1. In4AsPO10 in P1, triclinic, neutral vacancy on the In sublattice (V_In) (site 4 of 4), relative to the pure elements, supercell of 32 atoms: MACE-MPA-0 (machine-learned potential) defect formation enthalpy ΔHf 4.1 eV
2. ordered Hf0.5Zr0.5Mo2 in F-43m, cubic, neutral vacancy on the Mo sublattice (V_Mo), relative to the pure elements, supercell of 24 atoms: DFT (PBE) (remark: doubtful: it includes the strain energy of another functional's geometry) defect formation enthalpy ΔHf 2.8 eV
3. Mg2SnSiN4 in I-4, tetragonal, neutral Mg antisite on the Si site (Mg_Si), relative to the pure elements, supercell of 32 atoms: PET-OMat-S (machine-learned potential) defect formation enthalpy ΔHf 5.5 eV
4. stannite CuZn2InSe4, neutral vacancy on the Zn sublattice (V_Zn), relative to the pure elements, supercell of 32 atoms: DFT (PBE) (remark: doubtful: it includes the strain energy of another functional's geometry) defect formation enthalpy ΔHf 1.6 eV
5. skippenite (Bi2Se2Te), neutral vacancy on the Se sublattice (V_Se), relative to the pure elements, supercell of 35 atoms: PBE+D3(BJ) defect formation enthalpy ΔHf 1.7 eV
6. GeSi2N4 in P2_1/m, monoclinic, neutral vacancy on the Si sublattice (V_Si) (site 1 of 2), relative to the pure elements, supercell of 28 atoms: DFT (PBEsol) (remark: doubtful: it includes the strain energy of another functional's geometry) defect formation enthalpy ΔHf 11.7 eV
7. TaRe in Cmmm, neutral Ta vacancy, 32-atom cell, Re-rich: DFT (r2SCAN) defect formation enthalpy ΔHf 3.0 eV
8. Sn2GeSiO8 in Cmm2, orthorhombic, neutral vacancy on the Sn sublattice (V_Sn) (site 1 of 2), relative to the pure elements, supercell of 24 atoms: DFT (LDA) defect formation enthalpy ΔHf 11.3 eV